First-principles data

RbCoF3 in P4/mmm
functional: revTPSS
magnetic moment per atom: 0.00 μB per atom